monoclinic Se$_{2}$TeZn$_{3}$ [Cc]; HSE06 hybrid DFT; least vertical distance from the electrons' band to the next, near its edge, in HSE06, up to 5 eV 0.86 eV
MgB2O4 [C2/c]; HSE06 hybrid DFT; least vertical distance from the electrons' band to the next, near its edge, in HSE06, up to 5 eV 0.91 eV